* Ba$_{4}$CaZr$_{5}$O$_{15}$ (P4/mmm): r²SCAN calculated band gap 3.70 eV